Calculated properties

[ωB97M-V/SMD//B3LYP-D4] Si–O bond cleavage in SiF3-OSi(OH)3 (a cluster model of SiO2) by H2PO4⁻ in aqueous solution, with 3 extra explicit water molecules and 1 M etchant, via an associative route (remark: this method missed its lab check; in ωB97M-V/SMD it lies below a neighboring minimum, so is no barrier from that side): Gibbs energy ΔG of transition state 3 (hydrogen transfer step) with respect to infinitely separated reactants at 25 °C = -13.0 kJ mol⁻¹